Simulation summary

Crystal	Symmetry	Method	Result
Ta5Nb6Sb	Immm	r2SCAN	5p orbital population per Sb atom (occupied states) 3.4; EF-referenced center of mass of the occupied Sb 5p partial DOS -4.35 eV
Br6Cs2ScTl	#148	r2SCAN+rVV10	4p orbital population per Br atom (occupied states) 5.5; mean energy of the filled bromine 4p states measured from the valence band edge -1.56 eV